Calculated properties

formula; symmetry; system; theory; remark; result
α-quartz SiO2; -; silver replacing silicon (Ag_Si), overall spin moment 1 μB when the defect charge is -2, 0 μB when it is -3, metastable arrangement when it is -2; DD-r²SCAN; "an unsure charge correction; one vibration describes it poorly; such values missed their lab check"; "Huang Rhys factor (charge -2, from the geometry of charge -3) 100; effective phonon energy (charge -2, along the -2/-3 configuration coordinate) 16 meV; Huang Rhys factor (charge -3, from the geometry of charge -2) 47; effective phonon energy (charge -3, along the -2/-3 configuration coordinate) 26 meV; emission width at 0 K (electron capture at charge -2) 0.49 eV; emission width at 0 K (hole capture at charge -3) 0.51 eV"
cubic RhAl; #221; In in solid solution, chemical-potential range limited by precipitation of the pure elements or by vacancies forming spontaneously, without other compounds as competing phases; DFT-r2SCAN; this method missed its lab check; "equilibrium activation energy of diffusion by Al vacancies, from its most stable site (Rh-rich) 2.08 eV; equilibrium activation energy of diffusion by Al vacancies, from its most stable site (Al-rich) 3.87 eV"
slab model of the orthorhombic Pca21 HfO2 (111) surface (free-standing, 6 cation layers); -; c as the polar axis, per 1×2 cell of area 90 Å²: 2 Y replacing Hf in the innermost layers, 1 O missing, negative surface decorated with 2 H⁺ and positive surface with as many OH⁻; PBEsol on r²SCAN+rVV10 geometries; "not checked against measurements; sensitive to the arrangement of H; its sign can depend on which middle layer the dopants took"; change on doping in the vacuum-level step (polarization's positive face minus polarization's negative face) -0.40 eV
initially bare diamond(100), with symmetric dimers (2×1), after adsorbing 15.8 HF per nm²; -; 1.01 nm² cell; r²SCAN+rVV10; "from a provisional projection; r2SCAN+rVV10's magnetism here may be an artefact"; "mean H-F ICOHP (added H bonded to 1 F) -8.94 eV; mean H-F bond order ICOBI (added H bonded to 1 F) 0.61"
pristine Pd(111) surface; -; reaction SiH4 → SiH3* + H* (dissociative adsorption), lateral cell area of 1.05 nm²; r²SCAN+rVV10; r2SCAN+rVV10's magnetism here may be an artefact; zero-point correction to the reaction energy (from the separated reactants to the product) -0.08 eV
bixbyite In2O3; #206; calcium replacing indium (Ca_In), In site with O coordination number 6 and average bond distance 2.18 Å, supercell moment 2 μB for charge +1, 1 μB for charge 0; DFT-HSE06; "the same atoms are lower as another defect; the host also self-traps holes; such energies were too low in their lab check"; vertical photoionization energy (hole release from charge +1) 1.57 eV
monoclinic HfO2; -; vacancy-tungsten pair (Va_O–W_Hf), charge +2, spin 1, on the O site with 3 Hf at a mean 2.08 Å, about C1 symmetry, nucleus: O with 1 W at 1.93 Å and 2 Hf at 2.12 to 2.22 Å, 1.93 Å from the atom with the most spin; DFT-HSE06; -; "isotropic ¹⁷O hyperfine coupling a 2.20 MHz; axial ¹⁷O hyperfine coupling b (A∥ = a + 2b) -3.82 MHz; quadrupole coupling eQVzz/h of ¹⁷O 2.93 MHz; field-gradient asymmetry η 0.41; net spin on the atom (in its Voronoi cell) 0.056 electrons; net s spin on the atom (in its PAW sphere) -0.001 electrons"
4H-SiC; P63mc; B on C's site next to Sc on Si's site, 4H polytype, charge -1, spin 1/2, on the hexagonal site of C and the quasi-cubic site of Si, about Cs symmetry, nucleus: B with 3 Si at 1.90 to 1.91 Å and 1 Sc at 2.15 Å, part of the defect and with the most spin; DFT-HSE06; -; "quadrupole coupling eQVzz/h of ¹¹B 2.03 MHz; field-gradient asymmetry η 0.07; net spin on the atom (in its Voronoi cell) 0.552 electrons; net s spin on the atom (in its PAW sphere) 0.021 electrons; net p spin on the atom (in its PAW sphere) 0.296 electrons"
SiOₓ (amorphous, x = 1.5, cell formula Si44O66); -; reaction Si-Si + HCl → Si-Cl + H-Si of one molecule with one Si-Si bond, local geometry of one site picked for a low-lying saddle point: 2.38 Å bond from the attacked Si (bound to 3 O, 1 Si) to the leaving Si (bound to 2 O, 2 Si, angles to the bond 108°, 108° and 115°); r²SCAN+rVV10; "the glass is a bond-switching model; other bonds change too; the highest of 2 saddles"; zero-point correction to the transition-state energy (relative to the free gas and the empty glass) 0.00 eV
As2Se3 in the amorphous state; -; reaction As-As + HF → As-F + H-As of one molecule with one As-As bond, at one 2.57 Å bond picked for a low transition state, with the attacked As bonded to 2 Se and 1 As, and the leaving As to 2 Se and 1 As at angles of 93° and 104° to the bond, with the molecule beside it, before it reacts; r²SCAN+rVV10; a learned potential made the glass; "distance from the attacked As to the leaving As 2.56 Å; distance from the attacked As to the molecule's F 5.64 Å; distance from the molecule's F to the transferred H 0.96 Å; distance from the leaving As to the transferred H 6.17 Å"
the reactant complex of the gas-phase protolysis Ru(acac)3 + HCl → Ru(acac)2Cl + Hacac; -; "doublet; Hacac: acetylacetone (enol), acac: acetylacetonate"; PBE0-D3(BJ)//ωB97X-D3(BJ); not checked against measurements; enthalpy at 298 K relative to the separated reactants -37.7 kJ/mol
amorphous 1:2:1 indium-gallium-zinc oxide; -; O atom (bonded to 1 In, 1 Ga and 1 Zn at 1.89 to 2.05 Å), quenched, defect-free, sample ID 7; r²SCAN with semicore states; "such values missed their lab check; a learned potential made the glass"; quadrupole coupling C_Q of ¹⁷O 5.07 MHz
bilayer of GaSe-type GaInTe2 (Te-Ga-In-Te from the bottom) on GaSe-type GaInTe2 (Te-In-Ga-Te from the bottom) in AbbA AbbA stacking; -; registry given bottom first, anions in caps; optB86b-vdW; "not checked against measurements; sensitive to the choice of valence shells"; "energy relative to AbbA BccB stacking 104.02 meV per unit cell; interlayer spacing between the facing atomic planes 4.203 Å"
(001) face of bare monoclinic ZrO2; -; ordered monolayer of the carboxylic acid C7H6O2 (R-COOH → RCOO* + H*, R = phenyl, H* on a surface anion), molecules packed at 3.73 per nm², 1 to a cell; r²SCAN+rVV10 on rev-vdW-DF2 geometries; "this kind of calculation missed its lab check; such changes were mostly too negative; the surface may rebuild to a lower form; includes a rearrangement of the surface"; change in work function on coating (the step in the vacuum level, with no band bending) -2.01 eV
SiO2 on Si0.5Ge0.5(001) strained to Si; -; Si dangling bond (backed by two Si and one Ge, a centre of the Pb family) near the interface, 0.9 Å into the Si0.5Ge0.5 from interface 1, total charge 0, reaction: Si• + HCl → Si-Cl + H; HISS; "one path at one site in one model; the released atom ends up bonded, not free; the products have a lower arrangement; not checked against measurements"; energy of the final state relative to the neutral dangling bond alone and HCl in the gas 0.22 eV
the reaction HI* → H* + I* on Ru(0001) precovered with 1.9 (EtCp) per nm²; -; 1.59 nm² cell; harmonic transition-state theory on RPBE//rev-vdW-DF2; any barrier to entering the layer is left out; log10 of the reaction probability per collision from the gas (300 °C, if the layer doesn't block it) -7.4
In_Zn-doped Zn2SnO4 (P4122) at 12.5% site fraction, 3.1×10²¹ In/cm³; -; r2SCAN cell dimensions of the dopant-free crystal, periodic neutral dopants on 4-coordinate sites with O ligands, local point group 2, spin-orbit effects excluded; TASK on r²SCAN geometries; "not checked against measurements; another form is close in energy, and other methods may prefer it"; "Fermi level above the conduction band edge (undoped host with as many electrons in rigid bands) 1.801 eV; density of states at the Fermi level (undoped host with as many electrons in rigid bands) 3.8e+21 per eV per cm³"
C on O's site with added H near the interface of amorphous HfO2 on amorphous In2O3; -; 6.4 Å into the amorphous In2O3 from interface 1; DFT-HSE06; "one site in one model; includes a wider rearrangement of the stack; an unsure charge correction; its depth differs with its charge; not checked against measurements"; "binding energy (positive if bound) relative to a free H atom (Fermi level at the VBM of amorphous In2O3) 5.59 eV; binding energy (positive if bound) relative to a free H atom (Fermi level at mid-gap of amorphous In2O3) 4.57 eV; binding energy (positive if bound) relative to a free H atom (Fermi level at the CBM of amorphous In2O3) 3.56 eV"
gas-phase conversion of Rh(CH2CHCH2)3 to Rh(CH2CHCH2)2Br via protonolysis by HBr with release of CH3CHCH2; -; -; transition-state theory with Eckart tunneling on PBE0-D3(BJ)//ωB97X-D3(BJ); the same calculation in ωB97M-V missed its lab check on rates; "log10 of the rate constant in cm³ molecule⁻¹ s⁻¹ (100 °C, high-pressure limit) -15.2; log10 of the rate constant in cm³ molecule⁻¹ s⁻¹ (200 °C, high-pressure limit) -15.0; log10 of the rate constant in cm³ molecule⁻¹ s⁻¹ (300 °C, high-pressure limit) -14.8; log10 of the rate constant in cm³ molecule⁻¹ s⁻¹ (400 °C, high-pressure limit) -14.6"
the reactant complex of the gas-phase addition W((CH3)3CN)2(N(CH3)2)2 + N2H4 → W((CH3)3CNH)((CH3)3CN)(N(CH3)2)2(NH2NH); -; singlet; ωB97X-D3(BJ); -; "H-N distance (bond that the reaction breaks) 1.02 Å; H-N Mayer bond order (bond that the reaction breaks) 0.95; W-N distance (bond that the reaction forms) 3.85 Å; W-N Mayer bond order (bond that the reaction forms) 0.04; H-N distance (bond that the reaction forms) 2.56 Å; H-N Mayer bond order (bond that the reaction forms) 0.00"
rhombohedral Bi2Se3; -; sodium at an interstitial site (Na_i); DD-RSH-CAM; -; distance from the Na atom to its nearest neighbour, Se (charge +1) 2.84 Å
AlN; -; sodium replacing aluminum (Na_Al), net magnetization 3 μB (q = +1), 2 μB (q = 0); HISS; "the spin is unsure; this method missed its lab check"; "transition level above valence band (+1/0) 1.34 eV; transition level below conduction band (+1/0) 5.28 eV"
H atom trapped in an O vacancy in amorphous In-Ga-Sn-Zn oxide (In:Ga:Sn:Zn = 2:1:1:2); -; site mean; HISS; "a learned potential made the glass; not checked against measurements"; "reaction energy per H of filling the vacancy from H2 gas (negative if favourable) (charge 0 when empty and +1 when filled, Fermi level at the conduction band minimum) -0.24 eV; reaction energy per H of filling the vacancy from H2 gas (negative if favourable) (charge +2 when empty and +1 when filled, Fermi level at the conduction band minimum) -0.66 eV"
amorphous In-Ga-Zn oxide (In:Ga:Zn = 2:1:3); -; "O atom (neighbours Ga at 1.90 Å (which has 4 O), Zn at 1.91 Å (4 O), In at 2.08 Å (5 O); 3.68 Å from the defect) at interstitial H (charge -1; as H on metal; nearest metals Zn at 1.7 Å, Ga at 1.8 Å, In at 2.6 Å, Ga at 3.0 Å and Zn at 3.0 Å)"; LAK ΔSCF on r²SCAN geometries; "not checked against measurements; a learned potential made the glass; usually not the lowest form at this charge; without the cell's charged background, about 0.2 eV higher per unit of positive charge"; core-level O 1s binding-energy shift (relative to its element's mean in the defect-free film) -0.25 eV
amorphous 2:3:1 indium-gallium-zinc oxide; -; "H atom (of a hydroxyl; nearest O at 0.977 and 2.20 Å; its O has Ga at 1.90 Å (which has 5 O), In at 2.22 Å (6 O), In at 2.54 Å (4 O)) at interstitial H (charge -1; as a hydroxyl; nearest metals Ga at 2.3 Å, In at 2.7 Å, In at 2.8 Å, In at 3.1 Å and Ga at 3.2 Å)"; DFT-r2SCAN; "such values missed their lab check, which had only other elements; a learned potential made the glass; it may ionize in a larger cell; metals trap two of the electrons, and in HSE06 such forms are almost never as stable as charge +1"; "quadrupole coupling C_Q of ²H 0.264 MHz; field-gradient asymmetry η 0.07"
an O vacancy near the interface of Al2O3 on In-terminated InP(001); -; 0.1 Å into the amorphous Al2O3 from interface 1, the upper cation-terminated (001) face of InP against Al2O3, at a site bonded to 1 Al + 2 In; HISS; "one site in one model; includes a wider rearrangement of the stack; a charge may be bound only by the small cell; the same calculation in HSE06 missed its lab check"; effective correlation energy U (charge -1) 0.46 eV
short-circuited TiN(111)/Hf0.5Zr0.5O2(001)/TiN(111) capacitor with a polar Pca2_1 film and Ti-terminated electrodes; -; 8 cation planes thick, ordered alloy, rock-salt TiN strained to fit the film, abrupt single-domain model, polarization counted from cubic fluorite, with Ti in place of all the outermost cations at its top interface, polarized away from the top interface; r²SCAN+rVV10; "the same calculation in HSE06 missed its lab check; the film became distorted at an interface"; electron barrier (interface that the polarization points toward) 0.43 eV
near-interface N_O in an a-Al2O3/a-InGaZn4O7 stack; -; 2.2 Å into the amorphous InGaZn4O7 from interface 1, at a site bonded to 4 Zn, Fermi level at the VBM of amorphous InGaZn4O7, against N2 molecules and O2 molecules; HISS; "one site in one model; includes a wider rearrangement of the stack; not converged with the cell's size; not checked against measurements"; "formation energy (charge +3) -0.36 eV; formation energy (charge +2) 1.12 eV"
amorphous In-Zn-O with In:Zn = 1:2; -; "O atom (neighbours Zn at 1.94 Å (which has 4 O), Zn at 2.03 Å (3 O), In at 2.11 Å (5 O), Zn at 2.22 Å (5 O); 3.25 Å from the defect) at an O vacancy (charge 0; the missing O was bonded to 3 In and 2 Zn; nearest metals Zn at 1.6 Å, In at 1.9 Å, In at 2.4 Å, Zn at 2.4 Å and In at 2.7 Å), broadening width 1 eV, energies corrected to reproduce the experimental peak in ZnO"; LAK with a full core hole on r²SCAN geometries; "such values missed their lab check; a learned potential made the glass; includes a lasting rearrangement of the glass"; "onset of the O K-edge absorption (where the cross-section reaches 0.25 Mb) 531.27 eV; centroid of the O K-edge absorption (over 528 to 548 eV) 538.52 eV; peak energy of the O K-edge absorption (1st of 2 peaks) 534.5 eV; peak energy of the O K-edge absorption (2nd of 2 peaks) 539.0 eV"
P on Si's site with added H near the interface of HfO2/SiO2 on Si(001); -; 7.2 Å into the Si from interface 1, the upper (001) face of Si against SiO2; DFT-HSE06; "one site in one model; this method missed its lab check"; isotropic P-31 hyperfine coupling of the atom with the most spin (charge state +1) 430.7 MHz
oxygen vacancy (V_O) in amorphous InGaZnO4 quenched at 3 K/ps; -; mean over 4 sites with 2 In + 1 Ga + 1 Zn around the O site, Fermi level at the conduction band minimum, against ½O2; DFT-HSE06; "a learned potential made the glass; not checked against measurements"; formation energy (charge +2) 2.97 eV
a shorted capacitor of tetragonal (P4mm) BaTiO3 (001) between Al(001) electrodes; -; 16 cation planes thick, ending in TiO2 below and BaO above, fcc Al strained to fit the film, started as one domain, polarized toward the top interface, polarity named as it started, planes counted from the interface that the polarization points away from; r²SCAN+rVV10; "not checked against measurements; the film split into two opposed domains, so its polarization and field are only means; an electrode reconstructed"; "out-of-plane polar cation-anion offset in cation plane 7 0.06 Å; out-of-plane polar cation-anion offset in cation plane 8 0.02 Å; out-of-plane polar cation-anion offset in cation plane 9 -0.02 Å; out-of-plane polar cation-anion offset in cation plane 10 -0.05 Å; out-of-plane polar cation-anion offset in cation plane 11 -0.10 Å; out-of-plane polar cation-anion offset in cation plane 12 -0.11 Å"